{"formula": "bare Ti(0001)", "case": "surface Ti atom (bonded to 9 Ti, and to N of the adsorbate; level with the adsorbate-free surface's top heavy atom) beside the adsorbed product of the step N2H4 → NHNH2* + H* (N2H4 dissociates at a bond to H), coverage 0.84 per nm²", "xc": "r2SCAN+rVV10", "remark": "the product may have lower forms", "shortest Ti–Ti bond [angstrom]": 2.78, "largest bonded Ti–Ti distance [angstrom]": 2.98, "bond length between surface Ti and adsorbate N [angstrom]": 2.15}